DFT results

Calculations on a Ga atom (with a share of the trapped electrons; neighbours O at 1.88, 1.93 and 1.95 Å; nearest metal Zn at 2.55 Å; 1.63 Å from the defect) at an O vacancy (charge 0; the missing O was bonded to 1 In, 1 Ga and 2 Zn; nearest metals Ga at 1.6 Å, Zn at 1.8 Å, In at 2.2 Å, Zn at 2.6 Å and Ga at 3.5 Å) in low-density amorphous structure of InGaZnO4 at 5.53 grams per cubic centimetre with LAK ΔSCF on r2SCAN geometries (remark: not checked against measurements; a learned potential made the glass) yield a core-level Ga 2p binding-energy shift (relative to its element's mean in the defect-free film) of -0.45 eV.